DFT results

Compound & Symmetry & System & Method & Remark & Result \\
\hline
amorphous oxide with a metal composition of In:Ga:Zn = 1:1:2 & - & Zn atom (bonded to 4 O; 3.64 Å from the defect) at an O vacancy holding one H (charge +1; as H on metal; the missing O was bonded to 2 Ga and 1 Zn; nearest metals Ga at 1.8 Å, Zn at 2.2 Å, Ga at 2.9 Å, Zn at 3.1 Å and Zn at 3.2 Å) & r2SCAN & such values missed their lab check; a learned potential made the glass; includes a lasting rearrangement of the glass; the sign means little, as η is near 1 & C_Q(⁶⁷Zn) 9.2 MHz; asymmetry parameter of the nuclear quadrupole interaction 0.92 \\
interlayer sliding transition AbC AbC → AbC BcA in parallel bilayer CdCl₂ & - & stacking listed bottom to top, anions in uppercase & rev-vdW-DF2 & not checked against measurements; this method probably binds layers somewhat too strongly & interlayer binding energy in AbC AbC stacking 11.84 meV Å⁻²; interlayer sliding barrier out of the AbC AbC stacking 13.13 meV per unit cell; area-normalized sliding barrier from AbC AbC stacking 1.032 meV Å⁻²; barrier for layer sliding away from the AbC BcA registry 12.72 meV per unit cell \\
atomic H adsorbed on Al/Ni-terminated NiAl(110) precovered with 1.2 iPr-amd per nm² & - & 1.64 nm² cell, iPr-amd: N,N'-diisopropylacetamidinate & rev-vdW-DF2 & this method missed its lab check on clean surfaces & energy of formation from H₂(g) -0.37 eV \\
interstitial O near the interface of orthorhombic Hf0.5Zr0.5O2(100) on amorphous SiO2 & - & 0.4 Å into the orthorhombic Hf0.5Zr0.5O2 from interface 2, bonded to 1 Hf + 1 Si + 1 Zr at charge +2, bonded to 1 Hf + 1 Si + 1 Zr at charge -2 & HISS & one site in one model; the defect moves or rebonds away from this site; the same calculation in HSE06 missed its lab check & ε(+1/0) above the valence band of orthorhombic-phase Hf₀.₅Zr₀.₅O₂ 2.03 eV; ε(0/-2) above the valence band of orthorhombic-phase Hf₀.₅Zr₀.₅O₂ 3.02 eV \\
beta-Ga2O3 & C2/m & Li on Ga's site next to Zn on Ga's site, charge 0, spin 1/2, on the Ga site with 4 O at a mean 1.84 Å and the Ga site with 4 O at a mean 1.84 Å, about C1 symmetry, nucleus: Li with 4 O at 1.85 to 2.11 Å, part of the defect, 1.93 Å from the atom with the most spin & DD-PBE0 on HSE06 geometries & - & isotropic hyperfine constant a(⁷Li) -2.93 MHz; lithium-7 axial hyperfine parameter (A∥ − a_iso)/2 2.44 MHz; CQ(⁷Li) 0.28 MHz; spin-up minus spin-down electron count in the atom's Voronoi cell -0.003 electrons \\
amorphous oxide with a metal composition of In:Ga:Zn = 3:1:1 & - & O atom (bonded to 3 In and 1 Zn at 1.95 to 2.21 Å), defect-free quenched configuration #6 & HSE06 on r2SCAN geometries & such values missed their lab check; a learned potential made the glass & NQCC C_Q for ¹⁷O -1.55 MHz \\
hexagonal gallium nitride & - & phosphorus-phosphorus pair (P_N–P_N), charge +1, spin 1/2, about Cs symmetry, nucleus: Ga with 4 N at 1.94 to 1.96 Å, 3.3 Å from the atom with the most spin, mean of 2 alike & r2SCAN on HSE06 geometries & this charge is never the stable one; the isotropic part lacks core polarization; in a test radical the isotropic part was over 25% off the all-electron value & ⁶⁹Ga isotropic hyperfine coupling -8.98 MHz; dipolar hyperfine coupling T(⁶⁹Ga) (A∥ = A_iso + 2T) 1.02 MHz \\
the aqueous cleavage of the In-P bond of In(OH)2(H2O)-PH2 (a cluster model of InP) by HF & - & 2 further explicit waters, etchant at 1 mol/L, a path on which the metal first binds the new group & PBE0-D3(BJ)/SMD//B3LYP-D4 & this method missed its lab check; includes the metal's uptake of water; the metal may hold too few waters & relative Gibbs energy of the pre-reactive complex (25 °C, separated reactants as zero) -20.6 kJ mol⁻¹; free energy ΔG at 25 °C of the first activated complex, for transfer of H, taking the separated reactants as zero 57.2 kJ mol⁻¹; ΔG_INT1 vs. separate reactants (bond unbroken, no new ligand other than H2O on the metal, 25 °C) 32.6 kJ mol⁻¹; ΔG of TS2 relative to the separated reactants (In–F formation and In–O cleavage, 25 °C) 59.8 kJ mol⁻¹; second-intermediate free energy referenced to the free reactants (bond not yet broken, entering group other than water bonded to the metal, 25 °C) 19.6 kJ mol⁻¹; Gibbs free energy of TS3 (In-P bond cleavage) relative to the separated reactants at 25 °C 26.0 kJ mol⁻¹ \\
tetragonal tungsten disilicide & No. 139 & osmium diffusion by exchange with a vacancy, occupying the W lattice site, associated with a missing W atom & RPBE on r2SCAN geometries & not checked against measurements; an upper bound; activation energies built on it missed their lab check & Em in the (001) plane 6.44 eV; upper-bound activation energy for migration in three dimensions 8.21 eV; highest saddle-point energy for solute jumps, relative to the most stable solute–vacancy pair 5.18 eV \\
Si(110):H (1 H per top Si) & - & etch step H2O2(g) → H2O (near the surface, with no covalent bond to it) + O (on the site's own Si and its neighbour Si), with the surface's Si-Si parted (the first reaction of H2O2 near the Si-Si back bond of (*Si)(*SiH)2SiF), 1.25 nm² slab model & r2SCAN+rVV10 & this method missed its lab check on barriers; a structure isn't fully relaxed; another bond may react more easily & activation barrier relative to the adsorbed reactants 0.59 eV; ΔE‡ measured from the separated reactants 0.28 eV; reverse activation energy 5.41 eV; overall barrier height (largest energy of any state relative to any preceding state) 0.59 eV \\
amorphous LaAlO3 & - & reaction La-O + H2 → La-H + H-O of one molecule with one La-O bond, at one 2.68 Å bond picked as typical, with the attacked La bonded to 6 O, and the leaving O to 1 Al and 3 La at angles of 92°, 100° and 141° to the bond & r2SCAN on r2SCAN+rVV10 geometries & barely checked against measurements; a learned potential made the glass; other bonds change too; probably about 0.2 eV too low, to judge by coupled cluster on molecules; the search is unsure in glasses with a metal; the attacked bond doesn't fully break & ETS (vs. free gas + empty glass) 2.10 eV; barrier height from the molecule's lowest-energy configuration adjacent to the bond 1.10 eV \\
reaction dmap* → CH3N(CH3)CH2C(CH3)O* + H* on Al/Cu-terminated θ-CuAl2(101) & - & dmap: 1-dimethylamino-2-propoxide & optB88-vdW//rev-vdW-DF2 & not checked against measurements & reaction energy at infinite separation of the adsorbed species 0.79 eV \\